DFT results

Crystal & Space group & Case & Method & Remark & Relative energy taking the P3m1 atomic ordering with 20% unlike-species pairs as zero [meV atom⁻¹] \\
\hline
La2YLuO6 & P3m1 & P3m1 order with 40% unlike pairs & BLYP & doubtful: it includes the strain energy of another functional's geometry & -18.24 \\
ordered In0.5Ga0.25Al0.25N & P3m1 & P3m1 configuration, 40% heteroatomic pairs & GFN1-xTB (tight binding) & - & -2.199 \\
ordered CdS0.25Se0.25Te0.5 & P3m1 & P3m1 configuration, 40% heteroatomic pairs & SevenNet-l3i5 (machine-learned potential) & - & 1.418 \\
TaW2Mo2C5 & P-6m2 & P-6m2 configuration, 7% heteroatomic pairs & LDA & doubtful: it includes the strain energy of another functional's geometry & -0.220 \\
ordered HfS0.5SeTe0.5 & P3m1 & P3m1 configuration, 30% heteroatomic pairs & PBEsol & doubtful: it includes the strain energy of another functional's geometry & -2.319 \\
ScGaAl2N4 & P3m1 & P3m1 order with 40% unlike pairs & HSEsol & doubtful: it includes the strain energy of another functional's geometry & 2.423 \\
ordered HgS0.5Se0.25Te0.25 & P3m1 & P3m1 configuration, 40% heteroatomic pairs & PBE+D3 & - & -0.169 \\
Cd2HgZn3Te6 & P3m1 & P3m1 configuration, 30% heteroatomic pairs & MACE-MPA-0 (machine-learned potential) & - & 0.811 \\
Ge2BiAsTe5 & P3m1 & P3m1 configuration, 10% heteroatomic pairs & rev-vdW-DF2 & - & 14.21 \\
ordered MoS1.5Te0.5 & P-3m1 & P3m1 configuration, 5% heteroatomic pairs & MS2 & doubtful: it includes the strain energy of another functional's geometry & 2.197 \\
SnSSe & P3m1 & P3m1 configuration, 40% heteroatomic pairs & PBE+D3(BJ) & - & 1.495 \\
ordered Mg0.5Cd0.25Zn0.25O & P3m1 & P3m1 configuration, 40% heteroatomic pairs & HSE06 & doubtful: it includes the strain energy of another functional's geometry & -0.481 \\